tetragonal La₂Ce₂O₅Se₂ (I4/mmm, #139); r2SCAN; distance to the next valence band: 0.00 eV